DFT results

iridium trioxide (Cmcm); HSE06+D3; calculated density: 8.19 g/cm³
AlPBr4Cl4 (P-4m2); r²SCAN; calculated density: 2.72 g/cm³; energy above the convex hull of competing phases: 20 meV per atom; cohesive energy E_c: 2.71 eV/atom
Be₂CuTi (P4/mmm); r2SCAN+rVV10; calculated density: 4.85 g/cm³; cohesive energy E_c: 4.31 eV/atom; D(E_F): 0.392 per eV per atom
thallium(I) chloride (I4₁/amd); r2SCAN+rVV10; calculated density: 6.70 g/cm³; energy above the convex hull of competing phases: 21 meV per atom; cohesive energy E_c: 3.03 eV/atom [lab value: TlCl (CsCl type (B2), Pm-3m): density 7 g/cm³; TlCl (Pm-3m): cohesive energy 508 kJ/mol (heats of formation)]
K2BeO2 (P21/c); r2SCAN+rVV10; calculated density: 2.55 g/cm³; energy above the convex hull of competing phases: 1 meV per atom; cohesive energy E_c: 4.33 eV/atom
Ca₂Cu₂K (P6̄m2); GGA-PBEsol; calculated density: 2.48 g/cm³; D(E_F): 0.57 per eV per atom
CoF₄Ni (Cmmm); r2SCAN+U; calculated density: 4.69 g/cm³; energy above the convex hull of competing phases: 1 meV per atom
ZrB (Cmcm); r²SCAN; calculated density: 6.25 g/cm³; energy above the convex hull of competing phases: 67 meV per atom; cohesive energy E_c: 6.65 eV/atom; D(E_F): 0.57 per eV per atom [lab value: ZrB (cubic, Fm-3m): density 6.7 g/cm³ (theoretical density)]